First-principles data

HSEsol run on rhombohedral Ta2Fe3Mn [R-3m] finished: density of states within about 0.2 eV of the Fermi level = 0.503 states/eV per atom, spin polarisation near the Fermi level = 59.25 %, largest spin moment on one atom = 3.152 μB